Calculated properties

* non-crystalline In2O3, O atom (bonded to 4 In; 2.91 Å from the defect) at interstitial H (charge -1; as a hydroxyl; nearest metals In at 2.5 Å, In at 2.6 Å, In at 2.7 Å, In at 2.8 Å and In at 2.9 Å): LAK on r2SCAN geometries (remark: such values missed their lab check; a learned potential made the glass; it may ionize in a larger cell; metals trap two of the electrons, and in HSE06 such forms are almost never as stable as charge +1; includes a lasting rearrangement of the glass) NQCC C_Q for ¹⁷O 1.67 MHz
* unmodified TiN (100) surface, ordered monolayer of the carboxylic acid C8H8O2 (R-COOH → RCOO* + ½ H2, R = benzyl): r2SCAN+rVV10 on rev-vdW-DF2 geometries (remark: not checked against measurements; a small difference, which magnifies errors) reaction energy per additional molecule as coverage goes from 3.20 to 3.74 nm⁻² (negative if favourable) -2.5 eV, reaction energy per additional molecule as coverage goes from 3.74 to 4.48 nm⁻² (negative if favourable) -3.1 eV
* glassy GeO2, reaction Ge-O + HCl → Ge-Cl + H-O of one molecule with one Ge-O bond, one bond chosen for product stability, 1.74 Å long, coordination 4 O at the attacked Ge and 2 Ge at the leaving O, angle at that O 136°: rev-vdW-DF2 on r2SCAN+rVV10 geometries (remark: barely checked against measurements; a learned potential made the glass; probably about 0.2 eV too low, to judge by coupled cluster on molecules; the attacked bond doesn't fully break) saddle-point energy (isolated molecule + pristine glass taken as zero) 0.24 eV, reaction barrier measured from the molecule's most stable state beside the bond 0.67 eV
* reaction SiH2SiH2* → 2 SiH2* on Si-terminated ZrSi2(021) (axes c < a < b): harmonic transition-state theory on rev-vdW-DF2 (remark: this method missed its lab check on barriers; a much lower path may exist) log10(k_1/s⁻¹), forward step, T = 200 °C -3.4, log10(k_1/s⁻¹), forward step, T = 300 °C -0.5, log10(k_1/s⁻¹), forward step, T = 400 °C 1.5, log10 of the reverse reaction rate per site in s⁻¹ at unit coverages and 300 °C 1.8
* Si2H6* → SiH3SiH2* + H* step on Si-terminated NiSi2(111) at a CH2CHCH2 precoverage of 5.2 nm⁻², supercell area of 1.15 nm²: r2SCAN+rVV10//rev-vdW-DF2 (remark: the same calculation in rev-vdW-DF2 missed its lab check on clean surfaces' barriers; the surface itself rearranges; the layer rearranges into a higher form than its reference, and a lower one may exist; the layer has a lower arrangement that the search missed; counts from the reactant's rearranged layer; the search may have missed a lower arrangement of the layer) reverse activation barrier from the separately adsorbed products 1.90 eV
* reaction PtCl2(CO)2* → PtCl2(CO)* + CO* on Si-terminated PtSi(011) (axes b < a < c) precovered with 5.7 I per nm², supercell area of 1.58 nm²: harmonic transition-state theory on rev-vdW-DF2 (remark: this method missed its lab check on clean surfaces' barriers; the surface itself rearranges; it may split as it lands; the layer rearranges into a higher form than its reference, and a lower one may exist; getting through the layer probably has a higher barrier; only an estimate, as no saddle converged; may be too fast, as any rise to the separated fragments isn't counted) log10(k_1/s⁻¹), forward step, T = 200 °C -1.2, log10(k_1/s⁻¹), forward step, T = 300 °C 1.3, log10(k_1/s⁻¹), forward step, T = 400 °C 3.1
* silicon dangling bond with three oxygen back bonds near the interface between SiO2 and Si(001) (model 4), 3.3 Å into the amorphous SiO2 from interface 1, total charge 0, reaction: Si• + HF → Si-F + H: RPBE (remark: one path at one site in one model; the released atom ends up bonded, not free; the reactants have a lower arrangement; not checked against measurements) energy of the initial state with respect to the neutral dangling bond plus free HF 0.34 eV
* a-In–Ga–Zn–O with cation ratio In:Ga:Zn = 1:3:2, O atom (bonded to 2 In, 1 Ga and 1 Zn; 2.84 Å from the defect) at interstitial H (charge -1; as a hydroxyl; nearest metals Zn at 2.3 Å, Zn at 2.4 Å, Ga at 2.6 Å, In at 2.6 Å and In at 3.0 Å): r²SCAN (remark: not checked against measurements; a learned potential made the glass; metals trap two of the electrons, and in HSE06 such forms are almost never as stable as charge +1; without the cell's charged background, about 0.2 eV higher per unit of positive charge; with the core hole its sign may differ) ΔE_B(O 1s, initial state) with respect to the pristine-film O average -0.01 eV, initial-state O 1s core-level binding energy shift relative to the same atom in the defect-free structure -0.23 eV
* Sn→Al substitution (Sn in place of Al) at the Σ3 (112)[1-10] symmetric tilt GB in CsCl-structure IrAl, area per solute atom of 0.88 nm²: RPBE (remark: not checked against measurements) E_seg,min (from a substitutional site in bulk IrAl, negative if bound) -0.94 eV
* one S atom on free-standing graphene with a 21.8° tilt boundary of pentagons and heptagons: transition-state theory on r2SCAN+rVV10 (remark: not checked against measurements; bonds of the sheet break open; a lower site may be missing; the atom probably desorbs more easily than it passes; rough, by a factor of ten or more; no tunnelling) log₁₀(k/s⁻¹) for through-sheet barrier crossing from the landing site at 25 °C -77.0, log10 k₀ (s⁻¹) for barrier crossing through the sheet from the landing site at 25 °C 11.9, log₁₀(k/s⁻¹) for through-sheet barrier crossing from the landing site at 400 °C -27.3, log10 k₀ (s⁻¹) for barrier crossing through the sheet from the landing site at 400 °C 12.1
* W2C (tungsten hemicarbide) (space group P-31m, no. 162), Rh substituting for W, rich limits from the elemental reference phases or the onset of spontaneous vacancy formation, neglecting secondary compound phases: r²SCAN (remark: not checked against measurements) dissolution energy of Rh from bulk Rh (W-rich) 0.58 eV, dissolution energy of Rh from bulk Rh (C-rich) 0.54 eV
* a-In–Ga–Zn–O with cation ratio In:Ga:Zn = 2:1:3, Zn atom (bonded to 3 O and 1 H; to 4 O without the defect; 1.67 Å from the defect) at an O vacancy holding two H (charge +2; as one H on metal and a hydroxyl; the missing O was bonded to 1 Ga and 3 Zn; nearest metals Zn at 1.9 Å, Zn at 2.0 Å, Zn at 2.3 Å, Ga at 3.1 Å and Zn at 3.4 Å): r²SCAN (remark: not checked against measurements; a learned potential made the glass; without the cell's charged background, about 0.2 eV higher per unit of positive charge; with the core hole its sign may differ) ΔE_B(Zn 1s, initial state) with respect to the pristine-film Zn average 0.44 eV, initial-state Zn 1s core-level binding energy shift relative to the same atom in the defect-free structure 0.51 eV
* diamond cubic elemental silicon (space group Fd-3m, no. 227), S-N pair (S_Si–N_i), charge 0, spin 1/2, about Cs symmetry, nucleus: Si with 1 S at 2.34 Å and 3 Si at 2.34 to 2.36 Å, with the most spin, mean of 2 alike: HSE06 (remark: the cell is far too small for this state; the isotropic part lacks core polarization) eigenvalue of A(²⁹Si) closest to zero -34.0 MHz, intermediate-magnitude principal value of the ²⁹Si hyperfine tensor -34.3 MHz, largest-magnitude principal component of A(²⁹Si) -58.3 MHz
* glassy ZnSnO3, reaction Zn-O + NH3 → Zn-NH2 + H-O of one molecule with one Zn-O bond, for a representative 1.91 Å bond between the Zn under attack (bound to 4 O) and the leaving-group O (bound to 2 Zn and 1 Sn, at 103° and 117° to the bond): rev-vdW-DF2 on r2SCAN+rVV10 geometries (remark: barely checked against measurements; a learned potential made the glass; other bonds change too; probably about 0.2 eV too low, to judge by coupled cluster on molecules; the search is unsure in glasses with a metal; includes a lasting rearrangement of the glass) saddle-point energy (isolated molecule + pristine glass taken as zero) 2.09 eV
* gaseous AlF3(CO), name: carbonyltrifluoroaluminium: binary-encounter-Bethe (BEB) theory on Hartree-Fock orbitals with an ωB97M-V threshold (remark: this method missed its lab check; its ionization threshold is unsure) maximum of the total ionization cross section σ_ion(E) for electron collisions 7.18 Å²
* low quartz (silicon(IV) oxide), C-F pair (C_O–F_O), M_tot = 0 μ_B at q = +1, M_tot = 1 μ_B at q = 0: DD-r2SCAN (remark: such barriers missed their lab check, and real ones can be far lower) classical hole trapping barrier from configuration-coordinate potential energy curves, defect charge 0 before capture 0.73 eV, Marcus hole-capture barrier, q = 0 0.51 eV